First-principles data

crystal; system; theory; minimum adsorbate–surface C–Ru distance [Å]; minimum adsorbate–surface O–Ru distance [Å]; length of the longest C-C bond within the adsorbed species [Å]; longest carbon-oxygen bond length in the adsorbate [Å]
CH2C(O)CHC(CH)O on O-precovered Ru(0001) (3.9 O/nm²); lateral cell area: 1.02 nm²; rev-vdW-DF2; 1.98; 2.05; 1.47; 1.32